Simulation summary

When an O atom (bonded to 3 Ga; 3.87 Å from the defect) at an O vacancy (charge 0; the missing O was bonded to 2 In and 1 Ga; nearest metals In at 1.7 Å, In at 1.8 Å, Ga at 2.2 Å, Ga at 2.9 Å and In at 3.4 Å) in low-density a-InGaZnO₄ model with ρ = 5.24 g·cm⁻³ is calculated with LAK on r2SCAN geometries (remark: such values missed their lab check; a learned potential made the glass), the C_Q(¹⁷O) is 4.47 MHz.